DFT results

Formula & Space group & Case & Functional & Result & expt. \\
\hline
ordered Zn$_{0.75}$Hg$_{0.25}$S$_{0.75}$Se$_{0.25}$ & Pm, No. 6 & - & GGA-PBEsol & mass density 5.539 g/cm^3; average distance from each atom to its closest neighbor 2.371 angstrom; lattice parameter along the a axis 6.454 angstrom; unit cell dimension b 3.890 angstrom; c lattice constant 6.829 angstrom; lattice angle β of the conventional cell 90.44 ° & - \\
aluminium tantalate & I$\bar{4}$m2, No. 119 & - & GGA-PBE & mass density 6.370 g/cm^3; average distance from each atom to its closest neighbor 1.956 angstrom; lattice parameter along the a axis 3.845 angstrom; c lattice constant 9.591 angstrom; avg. NN distance at the Al site (4 neighbors) 1.954 angstrom & AlTaO4 (alumotantite, Pbcn): density 7.47 g/cm³ \\
CuCo & P$\bar{6}$m2, No. 187 & - & GGA-PBE & mass density 8.858 g/cm^3; average distance from each atom to its closest neighbor 2.494 angstrom; lattice parameter along the a axis 2.494 angstrom; c lattice constant 4.264 angstrom; avg. NN distance at the Cu site (12 neighbors) 2.533 angstrom & - \\
B1 potassium fluoride & - & (001) in-plane biaxial strain of +1.6% & r²SCAN & mass density 2.502 g/cm^3; average distance from each atom to its closest neighbor 2.643 angstrom; minimum distance from F to its nearest neighbors 2.643 angstrom; distance from F to its farthest first-shell neighbor 2.701 angstrom; strain along the (001) plane normal -0.561 % & unstrained KF (cubic, Fm-3m): density 2.48 g/cm³ (298 K) \\